Formula	Symmetry	Case	Theory	Remark	Result
amorphous In-Ga-Zn oxide (In:Ga:Zn = 1:1:2)	-	O atom (neighbours Ga at 1.86 Å (which has 4 O), Zn at 1.91 Å (4 O), In at 2.03 Å (5 O); 2.88 Å from the defect) at an O vacancy holding one H (charge -1; as H on metal; the missing O was bonded to 1 In, 1 Ga and 2 Zn; nearest metals In at 1.6 Å, Ga at 1.6 Å, Zn at 2.5 Å, Ga at 2.9 Å and Zn at 2.9 Å)	HSE06 ΔSCF on r2SCAN geometries	not checked against measurements; a learned potential made the glass; metals trap two of the electrons, and in HSE06 such forms are almost never as stable as charge +1; without the cell's charged background, about 0.2 eV higher per unit of positive charge	O 1s core-level binding energy shift relative to the O average in the defect-free film -0.28 eV
HZO	Pc, #7	pair made of La substituting for Zr and Al substituting for Hf, polar orthorhombic phase, Hf and Zr in alternate (001) planes, charge -2, atom: O with 1 Al at 1.82 Å, 1 Hf at 2.04 Å and 1 La at 2.43 Å, 1.8 Å from the defect	HSE06 ΔSCF on r2SCAN geometries	such values missed their lab check	O 1s core-level shift relative to the same site in the perfect crystal -0.69 eV; O 1s binding energy minus its site-averaged value in the defect-free lattice -0.93 eV
cubic scandia	Ia3̄, #206	Zr substituting for Sc, charge +1, on the Sc site with 6 O at 2.08 to 2.16 Å, atom: O with 1 Zr at 2.08 Å and 3 Sc at 2.12 to 2.20 Å, 2.1 Å from the defect	r2SCAN ΔSCF	such values missed their lab check	O 1s BE shift vs. pristine crystal 0.61 eV; initial-state component of the oxygen 1s XPS chemical shift, referenced to the defect-free host 0.61 eV; final-state relaxation contribution to the O 1s BE shift from the perfect-lattice value 0.00 eV
La-doped HfO2/SiO2 on Si(001)	-	O atom (bonded to 1 P at 1.65 Å and 1 Si at 1.66 Å with an angle of 147°; bonded to the added P; at the Si/SiO2 interface at the channel's lower face) at a Si dangling bond (backed by two Si and one O) with P in place of the Si (charge 0; 0.3 Å into the Si from the Si/SiO2 interface at the channel's lower face) in a stack	HSE06 ΔSCF	atoms' shifts narrowly missed their lab check; one small model of the interface	change in the same atom's O 1s binding energy on introducing the defect 0.13 eV
amorphous Ga₂O₃ (a-Ga₂O₃)	-	O atom (neighbours Ga at 1.91 Å (which has 5 O), Ga at 1.96 Å (5 O), Ga at 1.99 Å (5 O); 2.78 Å from the defect) at interstitial H (charge -1; as H on metal; nearest metals Ga at 1.5 Å, Ga at 2.5 Å, Ga at 2.8 Å, Ga at 3.0 Å and Ga at 3.2 Å)	HSE06 ΔSCF on r2SCAN geometries	not checked against measurements; a learned potential made the glass; usually not the lowest form at this charge; includes a lasting rearrangement of the glass; without the cell's charged background, about 0.2 eV higher per unit of positive charge	O 1s core-level binding energy shift relative to the O average in the defect-free film -0.95 eV
amorphous mixed oxide of indium, gallium and zinc in the atomic proportions 5:1:6	-	O atom (neighbours Ga at 1.87 Å (which has 4 O), In at 2.13 Å (6 O), In at 2.35 Å (6 O), In at 2.43 Å (5 O)), defect-free, quenched sample 7	HSE06 ΔSCF on r2SCAN geometries	not checked against measurements; a learned potential made the glass	O 1s core-level binding energy shift relative to the O average in the defect-free film 0.18 eV
amorphous mixed oxide of indium, gallium and zinc in the atomic proportions 1:4:1	-	O atom (neighbours Ga at 1.79 Å (which has 4 O), Ga at 1.84 Å (4 O), Ga at 1.93 Å (5 O); 2.23 Å from the defect) at an O vacancy (charge +2; the missing O was bonded to 3 Ga; nearest metals Ga at 2.4 Å, Ga at 2.7 Å, Ga at 2.9 Å, Ga at 3.3 Å and Ga at 3.5 Å)	HSE06 ΔSCF on r2SCAN geometries	not checked against measurements; a learned potential made the glass; without the cell's charged background, about 0.2 eV higher per unit of positive charge	O 1s core-level binding energy shift relative to the O average in the defect-free film 1.04 eV
amorphous mixed oxide of indium, gallium and zinc in the atomic proportions 2:1:3	-	O atom (neighbours Zn at 2.01 Å (which has 4 O), In at 2.13 Å (5 O), In at 2.16 Å (5 O), In at 2.23 Å (5 O); 2.6 Å from the defect) at an O vacancy holding two H (charge 0; as two H on metals; the missing O was bonded to 3 In and 1 Zn; nearest metals In at 2.0 Å, In at 2.1 Å, Zn at 2.5 Å, In at 2.6 Å and Zn at 3.2 Å)	HSE06 ΔSCF on r2SCAN geometries	not checked against measurements; a learned potential made the glass	O 1s core-level binding energy shift relative to the O average in the defect-free film 0.10 eV